Calculated properties

MnBeSiO4 (space group No. 9) was studied in r2SCAN+U, where its largest local moment equals 4.14 Bohr magnetons, its saturation magnetization equals 0.00 T and its energy gain of the FM state over the most stable alternative spin configuration equals -3.3 meV per magnetic atom.